First-principles data

PBEsol on rescaled r²SCAN geometries gives the Zn-F pair (Zn on Cu's site and F on Cu's site) in Cu (space group Fm-3m) (108-site supercell) (remark: not checked against measurements; only an order of magnitude, with no vibrational entropy) a log₁₀ K_pair at 100 °C (dilute-limit equilibrium ratio of pair concentration to the product of isolated-solute concentrations, all per host atom) of 1.8 and a log₁₀ K_pair at 400 °C (dilute-limit equilibrium ratio of pair concentration to the product of isolated-solute concentrations, all per host atom) of 1.2.